Computed values

r2SCAN meta-GGA gives TaSiP2 (space group Amm2) a formation energy of -0.33 eV per atom.
MACE-MPA-0 (machine-learned potential) gives YHgO6I (space group P312) (remark: without LO-TO splitting) a highest zone-center phonon frequency of 656 cm⁻¹.
MS2 gives the Ta-Re compound TaRe (space group Pm-3m) (on the lattice of TaMn) a density of states within about 0.2 eV of the Fermi level of 0.227 states/eV per atom and a mean Fermi velocity of 9.685 10⁵ m/s.
MS1 predicts that TiRuCoP2 (titanium ruthenium cobalt phosphide) (space group I-4m2) has a formation energy of -0.63 eV per atom.
DFT (PBEsol) predicts that the Rh-Cd compound Rh3Cd (space group P63/mmc) has a shear modulus (Hill average) of 67.25 GPa, a Young's modulus (Hill average) of 182.7 GPa, an elastic constant C11 of 321.3 GPa, an elastic constant C12 of 177.7 GPa, an elastic constant C13 of 137.6 GPa and an elastic constant C33 of 384.3 GPa.
DFT (PBEsol) predicts that AuIn2Sn2Sb (gold indium tin antimonide) (space group R-3m) has a resistivity times mean free path, ρλ (along c) of 11.22 10⁻¹⁶ Ω m².
DFT (PBEsol) gives TlFeB2O6 (space group R-3) (remark: not the ground state) a net magnetic moment of 0.50 μB per atom.
MS-PBEl gives CdGaSbS (space group R3m) a formation energy of -0.36 eV per atom.
revTPSS gives Y6Al2C (space group Fm-3m) (on the lattice of Y6Al2O) (remark: doubtful: the average over energy may be far from the value at the Fermi level itself, and can even change the other way) a density of states within about 0.2 eV of the Fermi level of 0.645 states/eV per atom.
DFT (PBEsol) predicts that Hf2TaIn (space group P4/mmm) has a bulk modulus of 123 GPa.
HSE06 hybrid DFT predicts that InAl2N3 (indium aluminum nitride) (space group P3m1) (+1.5% uniaxial strain along [0001]) has a calculated smallest direct gap of 2.169 eV.
optB88-vdW predicts that Ca2NiP (calcium nickel phosphide) (space group Amm2) has a density of states within about 0.2 eV of the Fermi level of 0.677 states/eV per atom, a mean Fermi velocity of 2.482 10⁵ m/s, a Drude plasma energy (mean over directions) of 2.634 eV and a resistivity times mean free path, ρλ (mean over directions) of 22.49 10⁻¹⁶ Ω m².
r2SCAN meta-GGA predicts that the Mg-Y-Cu compound MgYCu2 (space group P63/mmc) has an elastic constant C33 of 115.7 GPa, an elastic constant C44 of 34.65 GPa, a Poisson's ratio (Hill average) of 0.321, a longitudinal speed of sound in a polycrystal of 4.683 km/s, a transverse speed of sound in a polycrystal of 2.405 km/s and an elastic Debye temperature of 303.2 K.
DFT (PBEsol) predicts that BaCa2Br6 (barium calcium bromide) (space group P-31m) has a mean electron effective mass of 0.34 electron masses.
PET-OMat-S (machine-learned potential) gives Cd5S2SeTe2 (space group R3m) (remark: without LO-TO splitting) a highest zone-center phonon frequency of 270 cm⁻¹.
r2SCAN+rVV10 gives dimanganese nitride (Mn2N) (space group Pnnm) a density of states within about 0.4 eV of the Fermi level of 0.458 states/eV per atom, a spin polarisation near the Fermi level of 4.67 % and a largest spin moment on one atom of 2.498 μB. As measured, Mn2N (orthorhombic, Pbcn) has an ordered moment of 1.6 μB (for Mn, 120 K).
DFT (PBEsol) gives In5Ga2Sb5As2 (space group R3m) (at 3 GPa) a lowest optical phonon at the zone centre (negative if imaginary) of 19.27 cm⁻¹.
MACE-MPA-0 (machine-learned potential) gives the Li-Lu-Pd-Sn compound LiLuPdSn (space group F-43m) a lowest optical phonon at the zone centre (negative if imaginary) of 120.0 cm⁻¹.
BEEF-vdW gives the Y-Hf-Pt-Zn compound YHfPt4Zn2 (space group P-6m2) a calculated band gap of 0.00 eV.
TM gives Ta2NbSnS8 (space group Pmm2) a density of states within about 0.4 eV of the Fermi level of 0.492 states/eV per atom.
DFT-LDA predicts that the Ir-Zn-Al compound Ir2ZnAl (space group I4/mmm) has a density of states within about 0.4 eV of the Fermi level of 0.327 states/eV per atom.
r2SCAN meta-GGA predicts that PbSr3S4 (space group P4/mmm) has a volume of 27.4 Å³ per atom.
r2SCAN meta-GGA gives Zn4AsPN6 (space group Cm) (+1% biaxial strain in the (010) plane) a longest distance from P to its first shell of neighbours of 1.727 Å and a strain normal to the (010) plane of -0.672 %.
HSE06 hybrid DFT gives Ge6S5Se (space group P-3m1) a lowest optical phonon at the zone centre (negative if imaginary) of -141.2 cm⁻¹.